DFT results

Crystal; Symmetry; Method; Electronic density of states near the Fermi level (within about 0.2 eV) [states/eV per atom]; Direction-averaged Drude plasma frequency [eV]; ħω_p,c [eV]; Orientationally averaged ρλ figure of merit [10⁻¹⁶ Ω m²]; (ρλ)_ab [10⁻¹⁶ Ω m²]; c-axis resistivity–mean free path product [10⁻¹⁶ Ω m²]
GeRhZr4; I422, #97; DFT-r2SCAN; 0.927; 2.745; 4.053; 20.27; 37.56; 10.55